Sn(NMe2)4 adsorbed on bare Cu(111), coverage 0.67 per nm², intact | vdW-DF2 (remark: partly dissociated, with a bond stretched by over 18%; at best metastable, as a reacted form is lower in r2SCAN+rVV10) | shortest adsorbate–surface N–Cu distance 2.09 Å
Mo (110), bare, reaction SiMe3(NMe2) → C5H14NSi* + H* (by C-H scission; SiMe3(NMe2) = (dimethylamino)trimethylsilane), 1.12 nm² cell | RPBE//r²SCAN+rVV10 (remark: not checked against measurements) | reaction energy before product desorption, relative to the separated reactants, with the surface annealed -0.16 eV
oxygen vacancy in amorphous indium–zinc oxide (In:Zn atomic ratio 1:5), 150-atom sample no. 4 | HSE06 (relaxed in HSE06) + transition-state theory with r²SCAN prefactors (remark: a learned potential made the glass; not checked against measurements; the highest saddle's energy is only estimated) | log D (base 10, D in cm²/s) for the +2 charge state at 100 °C -17.3 | log D (base 10, D in cm²/s) for the +2 charge state at 200 °C -13.8 | log D (base 10, D in cm²/s) for the +2 charge state at 300 °C -11.6 | log D (base 10, D in cm²/s) for the +2 charge state at 400 °C -10.0
gaseous CH2FBr, name: bromofluoromethane | binary-encounter-Bethe (BEB) theory on Hartree-Fock orbitals with an ωB97M-V threshold (remark: not checked against measurements) | total electron-impact ionization cross section Q_ion(12 eV) 0.212 Å² | total electron-impact ionization cross section Q_ion(15 eV) 1.05 Å² | total electron-impact ionization cross section Q_ion(20 eV) 2.47 Å² | total electron-impact ionization cross section Q_ion(30 eV) 4.66 Å² | total electron-impact ionization cross section Q_ion(50 eV) 6.59 Å² | total electron-impact ionization cross section Q_ion(70 eV) 7.06 Å²
a regular As-As bond with added H near the interface of Al2O3 on As-terminated In0.5Ga0.5As(001), 1.2 Å into the In0.5Ga0.5As from interface 1, the upper As-terminated (001) face of In0.5Ga0.5As against Al2O3 | HSE06 hybrid DFT (remark: one site in one model; includes a wider rearrangement of the stack; not checked against measurements) | binding energy E_b referenced to an isolated H atom, positive for a bound state, with the defect charge unchanged at +2 2.32 eV | binding energy E_b referenced to an isolated H atom, positive for a bound state, with the defect charge unchanged at +1 3.06 eV | hydrogen binding energy referenced to the free atom (Fermi energy at the In₀.₅Ga₀.₅As valence-band maximum, positive if favourable) 2.88 eV | H removal energy referenced to the free atom at E_F = (E_c + E_v)/2 of In₀.₅Ga₀.₅As (positive if bound) 2.62 eV | energy gain on capture of a neutral H atom from vacuum (Fermi level at the In₀.₅Ga₀.₅As conduction-band minimum, positive if exothermic) 2.36 eV
Σ17 (410)[001] symmetric tilt grain boundary in rutile SnO2 | DFT (PBEsol) (remark: not checked against measurements; a lower structure may exist; may depend on the cell's size) | ideal work of separation 1.36 J m⁻²
free pair of neutral argon and scandium atoms, lowest electronic state found, head-on collision, by centre-of-mass energy | scalar-relativistic ωB97M-V (remark: not checked against measurements) | distance of closest approach r_0 at E = 1 eV 2.285 Å | distance of closest approach r_0 at E = 3 eV 1.952 Å | distance of closest approach r_0 at E = 10 eV 1.621 Å | distance of closest approach r_0 at E = 30 eV 1.309 Å | distance of closest approach r_0 at E = 100 eV 0.967 Å | distance of closest approach r_0 at E = 300 eV 0.721 Å
Ni substituting for Al at the Σ3 (112)[1-10] symmetric tilt grain boundary in CsCl-type RuAl, 4.59 solute atoms per nm² | r²SCAN + Landauer transport (remark: this method missed its lab check on pure metals' clean boundaries; a lower, rearranged form isn't counted; the solute changed the boundary's structure; may not be converged) | increase in resistance-area product over the clean boundary 0.645 fΩ m² | AR 1.30 fΩ m² | mean electron reflectance 64.0 % | Landauer conductance per unit area 0.4922 ×10¹⁵ S/m²
w-Al₀.₆₇Sc₀.₃₃N:In with In at 12.5% of cation sites, stress-free, one quasi-random Al26Sc16In6N48 cell, single domain | r2SCAN meta-GGA (remark: not checked against measurements) | elastic stiffness constant C11 289 GPa | elastic stiffness constant C12 142 GPa | elastic stiffness constant C13 125 GPa | elastic stiffness constant C33 211 GPa | elastic stiffness constant C44 91 GPa
CH₃-functionalized a-SiO₂ with 4.1 Si-CH₃ sites per nm², C atom (in CO2; bonded to 2 O, and to C of the surface) of reacted CO2 (turned into C2H3O2 (with CH3 from the slab, on Si)), coverage 0.69 per nm² | r²SCAN+rVV10 (remark: one small patch, and a learned potential made the glass; other products may be lower) | shortest C–O bond 1.20 Å | d_max(C–O) 1.37 Å | length of the C–C bond to the surface 1.49 Å | height relative to the topmost heavy atom of the surface before adsorption -0.2 Å
Si-N bond breaking in silicon nitride (modeled by the cluster Si(OH)₃-NH₂) by an aqueous F⁻/NH₄⁺ etchant, 3 further explicit waters, etchant at 1 mol/L, its parts already together, associative path | ωB97M-V/C-PCM//B3LYP-D4 (remark: this method missed its lab check) | relative Gibbs energy of the pre-reactive complex (25 °C, separated reactants as zero) 24.9 kJ mol⁻¹ | relative Gibbs energy of TS1 (Si-F bond forming and H transfer, 25 °C, separated reactants taken as zero) 50.5 kJ mol⁻¹ | free energy ΔG of the reaction intermediate referenced to infinitely separated reactants (adduct, 25 °C) -14.4 kJ mol⁻¹ | ΔG_TS2 relative to the free reactants (Si-N breaking, T = 25 °C) -10.2 kJ mol⁻¹ | ΔG of the product complex vs. separated reactants (25 °C) -17.7 kJ mol⁻¹
gas-phase addition of SiH₄ to MoO₂F₂ to form Mo(SiH₃O)(OH)F₂ | r²SCAN-D4//ωB97X-D3(BJ) (remark: not checked against measurements) | activation enthalpy ΔH‡ at 298 K for the singlet pathway from isolated reactants 146.4 kJ mol⁻¹
elemental ruthenium (space group P6₃/mmc), Pᵢ migration, at the highest saddle for diffusion in three dimensions, P next to 4 Ru | r2SCAN meta-GGA | QTAIM atomic charge q(P) 0.56 e | phosphorus atomic volume V from Bader partitioning 9.5 Å^3
amorphous multicomponent oxide with In, Ga and Zn cations in a mole ratio of 1:3:6, O atom (bonded to 1 In, 1 Ga and 2 Zn at 1.89 to 2.48 Å), defect-free, quenched sample 4 | HSE06 on r²SCAN geometries (remark: such values missed their lab check; a learned potential made the glass; the sign means little, as η is near 1) | oxygen-17 quadrupolar coupling C_Q -4.40 MHz
an isolated pair of neutral Cl and Te atoms, lowest electronic state found, relative to the separate atoms | scalar-relativistic LDA (remark: not checked against measurements) | interatomic potential at 2 Å -2.570 eV | interatomic potential at 2.2 Å -3.630 eV
free pair of neutral hydrogen and chlorine atoms, lowest electronic state found, classical scattering by the repulsive part of the potential, by centre-of-mass energy | scalar-relativistic MP2 (remark: not checked against measurements) | diffusion cross section at 100 eV 0.730 Å² | diffusion cross section at 300 eV 0.298 Å² | diffusion cross section at 1000 eV 0.0833 Å² | diffusion cross section at 3000 eV 0.0216 Å²
cubic boron monoarsenide (space group F4̄3m), interstitial P (Pᵢ), charge -1, no free-carrier scattering, 1e20 defects/cm³, 300 K, relaxation-time approximation | r²SCAN + T-matrix and Boltzmann transport (remark: this method missed its lab check on dopants that give free carriers) | phonon frequency at 50% cumulative lattice thermal conductivity 2.0 THz | MFP at the 50% point of the phonon thermal conductivity accumulation function 740 nm
amorphous InGaZnO4 (cooled at 270 K/ps), O atom (bonded to 1 In, 1 Ga and 1 Zn; to 1 In, 2 Ga and 1 Zn without the defect; 3.14 Å from the defect) at an O vacancy (charge +2; the missing O was bonded to 1 In and 2 Zn; nearest metals Zn at 1.9 Å, Zn at 2.3 Å, In at 2.4 Å, Zn at 3.3 Å and In at 3.3 Å) | r2SCAN meta-GGA (remark: not checked against measurements; a learned potential made the glass; without the cell's charged background, about 0.2 eV higher per unit of positive charge; with the core hole its sign may differ) | initial-state oxygen 1s core-electron binding energy minus its mean value in the film without defects -0.33 eV | defect-induced initial-state shift in the O 1s binding energy of the same atom -0.35 eV
WC (space group P-6m2), Mn on C's site, rich limits set by the pure elements or spontaneous vacancies, ignoring other compounds | RPBE on r²SCAN geometries (remark: not checked against measurements) | Mn impurity formation energy in the W-rich limit, referenced to bulk Mn 4.78 eV | Mn impurity formation energy in the C-rich limit, referenced to bulk Mn 5.18 eV
Ba-doped polar orthorhombic ZrO₂ (Pca2₁) with Ba on 6.25% of cation sites and charge-compensating vacancies on 3.12% of O sites, (111) film at +2% biaxial strain, one quasi-random Zr30Ba2O62 cell | DFT (PBEsol) (remark: not checked against measurements; the polar phase is strongly distorted) | lattice parameter a 5.283 Å | lattice parameter b 5.098 Å | lattice constant c 5.172 Å
4H-carborundum, F-vacancy pair (F_C–V_Si), 4H polytype, charge +2, spin 3/2, on the hexagonal site of Si and the quasi-cubic site of C, about Cs symmetry | DD-PBE0 on HSE06 geometries (remark: such values missed their lab check; a state with opposed spins is lower; not HSE06's ground state; not corrected for spin contamination; values under 150 MHz may be the supercell's) | electron spin dipole-dipole part of the fine-structure parameter D 1368 MHz | magnitude of the zero-field splitting parameter E (spin-spin contribution only) 3 MHz
an isolated pair of neutral H and Na atoms, lowest electronic state found, the interaction energy over the bare nuclei's repulsion | scalar-relativistic r²SCAN (remark: not checked against measurements) | screening function φ(0.25 Å) 0.287 | screening function φ(0.3 Å) 0.228 | screening function φ(0.35 Å) 0.183 | screening function φ(0.4 Å) 0.149 | screening function φ(0.45 Å) 0.124 | screening function φ(0.5 Å) 0.105
gaseous Te(SiH3)⁺, cation of: (silyl)tellurium | ωB97M-V//ωB97X-D3(BJ) | ground-state multiplicity 3
the gas-phase ion-pair formation e⁻ + BF2(OH) → BF(OH)⁺ + F⁻ + e⁻ | ωB97M-V//ωB97X-D3(BJ) (remark: not checked against measurements) | thermodynamic threshold energy at 0 K 11.43 eV